Calculated properties

crystal & space group & theory & result \\
\hline
Ca6Au5P & Cmmm & DFT-r2SCAN & 5d orbital population per Au atom (occupied states) 9.9; gold 5d band centre (filled states only, Fermi level at zero) -4.73 eV; 3p orbital population per P atom (occupied states) 4.8; phosphorus 3p band centre (filled states only, Fermi level at zero) -2.35 eV \\
Ce$_{2}$ThSi$_{6}$ & P6/mmm, No. 191 & DFT-r2SCAN & 5f orbital population per Th atom (occupied states) 0.6; thorium 5f band centre (filled states only, Fermi level at zero) -1.39 eV; 3p orbital population per Si atom (occupied states) 2.7; silicon 3p band centre (filled states only, Fermi level at zero) -3.95 eV \\